{"compound": "gaseous MoO2FCl", "system": "name: chlorofluorodioxomolybdenum", "method": "G0W0@ωB97X-D3(BJ)//ωB97X-D3(BJ)", "remark": "not checked against measurements", "binding energy of occupied level 13 counted down from the HOMO, degenerate levels counted once [eV]": 29.3, "binding energy of occupied level 14 counted down from the HOMO, degenerate levels counted once [eV]": 36.8}
{"compound": "(0001) surface of β-Si3N4 covered by 6.0 NH2 and 6.0 NH per nm²", "system": "reaction N-SiH(NMe2)2* + NH2 → N-SiH(NH2)(NMe2)* + NMe2 (ligand's substitution by a radical; following N-H* + SiH(NMe2)3 → N-SiH(NMe2)2* + HNMe2; the grafted Si is bonded to one NH of the surface), 1.50 nm² cell", "method": "rev-vdW-DF2//r2SCAN+rVV10", "remark": "not checked against measurements; an electron probably moves on adsorption; the surface has already gained unpaired spins", "adsorption energy prior to reaction, negative for binding [eV]": -0.71}
{"compound": "saddle-point configuration for an inward B hop at the Si-terminated NbSi2(10-12) surface", "system": "1.0 B atoms/nm², between its most stable site on the surface and that up to 2.15 Å deep", "method": "rev-vdW-DF2", "remark": "the highest saddle may be that of a move along the surface", "B height above the topmost atoms of the clean surface [angstrom]": 0.04, "shortest B–Si distance [angstrom]": 2.05, "shortest B–Nb distance [angstrom]": 2.32, "Bader effective charge of B [e]": -1.18}
{"compound": "4H-silicon carbide", "space_group": "P6_3mc", "system": "fluorine replacing carbon next to carbon on the silicon site (F_C–C_Si), 4H polytype, charge -1, on the C site with 4 Si at 1.88 to 1.90 Å and the Si site with 4 C at 1.89 to 1.90 Å", "method": "DFT-r2SCAN", "remark": "such values missed their lab check", "initial-state chemical shift of the carbon 1s binding energy, referenced to the perfect lattice, for the atom with the higher value of 2 distinct kinds lying 4.2 Å from the centre of the defect [eV]": 0.04, "initial-state C 1s core-level binding energy shift relative to the pristine crystal for an atom 4.8 Å from the defect center [eV]": -0.48}
{"compound": "(Zr_Mg)_2(Li_Mg)_4 in rock-salt MgO, 16-f.u. cell", "system": "lowest arrangement found, stress-free, space group C2/m, pseudocubic axes a ≤ b ≤ c, single domain at 0 K and fixed strain", "method": "r2SCAN+rVV10 with PBEsol's Born charges and ε∞", "remark": "this method missed its lab check; r2SCAN+rVV10 misses the rise in permittivity seen in real (Be,Mg)O films", "lowest principal static dielectric constant": 12.9, "intermediate principal static dielectric constant": 13.1, "static dielectric constant κ along the highest-permittivity principal axis": 14.0}
{"compound": "shorted metal-ferroelectric-metal structure of Pca2_1 Hf0.5Zr0.5O2(001) with Ti-terminated TiN(111) as top and bottom electrodes", "system": "8 cation planes thick, ordered alloy, rock-salt TiN strained to fit the film, single domain, polarization counted from cubic fluorite, with Al in place of all the outermost cations and 1/2 O removed for each outermost cation at its top interface", "method": "r2SCAN+rVV10", "remark": "not checked against measurements; an interface reacted", "ΦBn(P↑) − ΦBn(P↓), averaged over both interfaces [eV]": -0.23, "energy difference between polarization states (up minus down) [J/m²]": -0.50, "V_top for equally stable P↑ and P↓ states (first order) [V]": 0.56}
{"compound": "LaCl3 (10-10) surface", "system": "reaction La* + 3 Cl* + 2 H(Me2amd)(g) → La vacancy + LaCl(Me2amd)2(g) + 2 HCl(g) (Me2amd = N,N'-dimethylacetamidinate) at a top La atom (originally bonded to 8 Cl), 1.96 nm² cell", "method": "ωB97M-V//r2SCAN+rVV10", "remark": "r2SCAN+rVV10 missed its lab check on which materials etch", "overall reaction energy per atom removed [eV]": 6.11}
{"compound": "capacitor at V = 0 (film: wurtzite Zn0.67Mg0.33O (0001), both electrodes: HfN (111) with Hf termination)", "system": "8 cation planes thick, ordered alloy with zigzag chains of the rarer cation, rock-salt HfN strained to fit the film, single domain", "method": "PBEsol with a finer k-mesh on r2SCAN+rVV10 geometries", "remark": "the same calculation in r2SCAN+rVV10 missed its lab check; an interface reacted; carriers spilled into the film in r2SCAN+rVV10, so barriers and fields reflect a pinned band edge, not the interface; includes any change in the interface's bonding", "change in electron barrier height on polarisation reversal (pointing away from the electrode minus towards it) [eV]": 0.73}
{"compound": "amorphous In-Zn oxide (In:Zn = 2:1)", "system": "O atom (bonded to 3 In and 1 Zn; 3.80 Å from the defect) at an O vacancy with one H 2.5 Å away (charge -1; as H on metal; the missing O was bonded to 4 In; the metals nearest to the vacant site are In at 1.6 Å, In at 1.9 Å, In at 2.4 Å, In at 2.6 Å and Zn at 3.6 Å)", "method": "LAK on r2SCAN geometries", "remark": "such values missed their lab check; a learned potential made the glass; it may ionize in a larger cell; metals trap two of the electrons, and in HSE06 such forms are almost never as stable as charge +1; the sign means little, as η is near 1", "electric quadrupole coupling constant C_Q of the O-17 nucleus [MHz]": -2.45}
{"compound": "amorphous In-Zn oxide (In:Zn = 1:1)", "system": "O atom (bonded to 3 In and 1 Zn; to 2 In and 2 Zn without the defect; 3.58 Å from the defect) at an O vacancy with one H 4.2 Å away (charge +1; as H on metal; the missing O was bonded to 3 In and 1 Zn; the metals nearest to the vacant site are In at 2.0 Å, In at 2.3 Å, In at 2.5 Å, Zn at 2.6 Å and Zn at 2.6 Å)", "method": "DFT-r2SCAN", "remark": "such values missed their lab check; a learned potential made the glass", "electric quadrupole coupling constant C_Q of the O-17 nucleus [MHz]": -1.21, "electric-field-gradient (EFG) asymmetry η": 0.85}
{"compound": "monoclinic hafnium oxide", "system": "sulfur replacing oxygen next to magnesium replacing hafnium (S_O–Mg_Hf), charge -1, spin 1/2, on the O site with 3 Hf at a mean 2.08 Å, about C1 symmetry", "method": "DFT-HSE06", "remark": "this charge is never the stable one", "total net spin on hafnium atoms [electrons]": 0.04, "total net spin on magnesium atoms [electrons]": 0.01, "total net spin on oxygen atoms [electrons]": 0.46, "total net spin on sulfur atoms [electrons]": 0.49}
{"compound": "GaN(0001), with NH2 on three in four of the top Ga atoms and NH3 on the rest, after adsorbing 7.6 HCl per nm²", "system": "removal of one surface atom as GaCl3(g), 1.05 nm² cell", "method": "RPBE//r2SCAN+rVV10", "remark": "not checked against measurements; a rebuilt layer, which a real surface needn't reach; an upper bound; the polar slab has an unscreened field", "lowest removal energy found among the sites, with any ligands supplied by the surface [eV]": 1.09}
{"compound": "SiO2/strained-Si0.75Ge0.25(110) (in-plane lattice constant of Si)", "system": "O atom (bonded to 2 Si at 1.62 Å with an angle of 128°; 2.2 Å from the defect's centre; 5.3 Å into the amorphous SiO2 from the interface) at a Si dangling bond (backed by three O) with added Cl (charge 0; 4.6 Å into the amorphous SiO2 from the interface) in a stack", "method": "PBEsol ΔSCF on HSE06 geometries", "remark": "atoms' shifts narrowly missed their lab check; one small model of the interface", "ΔEB(O 1s) relative to the same atom in the defect-free system [eV]": 0.18, "O 1s core-level shift in the initial-state approximation, with respect to the same atom in the absence of the defect [eV]": 0.19, "final-state component of the O 1s CLS vs. the same atom in the defect-free cell [eV]": -0.01}
{"compound": "the reaction cyclo[C(C(CH2)(CH3))CHCHC(CH3)(O)CHCH]* → cyclo[C(C(CH)(CH3))CHCHC(CH3)(O)CHCH]* + H* on Ru(10-11)", "method": "rev-vdW-DF2", "remark": "not checked against measurements", "surface reaction energy ΔE, each adsorbate in its own cell [eV]": -0.23}
{"compound": "an intermediate of the gas-phase oxidative addition CuI + CH4 → CuH(CH3)I", "system": "singlet, with both the old and the new bonds", "method": "r2SCAN-D4//ωB97X-D3(BJ)", "remark": "not checked against measurements", "enthalpy at 298 K with respect to the infinitely separated reactants [kJ/mol]": -73.2}
{"compound": "amorphous GaZnO_x (Ga/Zn = 5/1)", "system": "Ga atom (neighbours O at 1.81, 1.83, 1.90 and 1.93 Å; nearest metal Ga at 2.74 Å; 2.48 Å from the defect) at interstitial H (charge +1; as a hydroxyl; nearest metals Ga at 2.5 Å, Ga at 2.5 Å, Ga at 2.8 Å, Zn at 3.1 Å and Zn at 3.3 Å)", "method": "LAK ΔSCF on r2SCAN geometries", "remark": "not checked against measurements; a learned potential made the glass; without the cell's charged background, about 0.2 eV higher per unit of positive charge", "Ga 2p BE shift vs. mean Ga BE of the defect-free film [eV]": 0.63}